According to LC-ωPBE, the strontium tin oxide SrSnO3 [Imma] (at a pressure of 7.5 GPa) has a computed band gap of 9.6 eV. In the lab, SrSnO3 (orthorhombic perovskite, Pnma) at ambient pressure shows a band gap of 4.27 eV (indirect).